crystal	symmetry	case	method	remark	result
amorphous SiO2 with 4.1 OH/nm²	-	reaction O-H* + O-AlBr2* → (O)2AlBr* + HBr (later ligand exchange; following O-H* + AlBr3 → O-AlBr2* + HBr; the grafted Al is bonded to one O and one OH of the surface), 1.45 nm² surface cell	ωB97M-V//r2SCAN+rVV10 with a CCSD(T) cluster correction	r2SCAN+rVV10 missed its lab check on barriers; one patch of a glass that a learned potential made	forward activation energy 1.35 eV
TiAl	P4/mmm	randomly placed interstitial C atoms, 5.9 per 100 lattice sites	r2SCAN on PBEsol geometries	-	density of states at the Fermi level 0.71 states/(eV atom)
clean GaSb(110)	-	etch step *SbH + HF(g) → F (on 1 Ga) + *SbH-H (HF splitting its H-F bond; once the site has reacted with 1 HF), 1.58 nm² surface cell	transition-state theory on rev-vdW-DF2//r2SCAN+rVV10	not checked against measurements	log10 of the elementary-step rate per free surface site in s⁻¹ from the gas at p = 1 Torr and T = 25 °C -0.3; log10 of the elementary-step rate per free surface site in s⁻¹ from the gas at p = 1 Torr and T = 250 °C 1.0; log10 of the elementary-step rate per free surface site in s⁻¹ from the gas at p = 1 Torr and T = 600 °C 1.8; log10 of the rate constant in s⁻¹ for reaction from the adsorbed state at 25 °C -0.1; log10 of the rate constant in s⁻¹ for reaction from the adsorbed state at 250 °C 5.6; log10 of the rate constant in s⁻¹ for reaction from the adsorbed state at 600 °C 8.7
amorphous InGaZnO4 with 6.9 OH per nm²	-	band of the Ga-O stretch of OH bonded to two Ga (mixed with the In-O stretch of OH bonded to Ga and In; the lower in wavenumber of 2 such; one mode per cell) at the reacting site after the step O-GaMe2* + H2O → O-GaMe(OH)* + CH4 (earlier: GaMe3 binds at O-H and loses Me as CH4), 1.2 nm² cell	rev-vdW-DF2	one small patch, and a learned potential made the glass; the product may have lower forms	average length of the bonds undergoing the stretching vibration 2.017 angstrom
the fifth transition state in the aqueous cleavage of the Si-N bond of Si(OSiH3)(NH2)2-NHSiH3 (a cluster model of silicon oxynitride) by HF2⁻ with NH4⁺	-	3 further explicit waters, etchant at 1 mol/L, its parts already together, associative path; at this point: Si-N breaks	ωB97M-V/SMD//B3LYP-D4	-	Wiberg bond order (WBO) of the silicon–nitrogen bond to the leaving group 0.10; IAO charge on the central Si atom 1.88 e; leaving-nitrogen IAO charge -0.99 e
WO2* → WO* + O* on Si-terminated tetragonal WSi2(112) with 12.1 O/nm² preadsorbed	-	surface cell area 1.24 nm²	rev-vdW-DF2	this method puts whole depositions too far uphill; the surface itself rearranges; the layer rearranges into a higher form than its reference, and a lower one may exist; an adsorbed state may be short-lived; may include a further rebuilding of the surface	ΔE_rxn (species adsorbed separately) 1.37 eV
NH2(ads) on O-precovered Rh(111) with an O areal density of 11.9 × 10^14 cm⁻²	-	surface cell area 1.01 nm²	r2SCAN+rVV10//rev-vdW-DF2	the same calculation in rev-vdW-DF2 missed its lab check on clean surfaces; the slab's lower magnetic state isn't used	formation energy with NH3(g) and H2(g) as reference states 0.05 eV; change in E_ads with respect to the pristine surface (positive = less strongly bound) 0.62 eV
germanium-I	-	Se at a substitutional site, global-minimum configuration found for each charge state	r²SCAN	-	principal value of the isotropic elastic dipole tensor, P, for q = +2 and EF = E_VBM (positive = expansive) 4.7 eV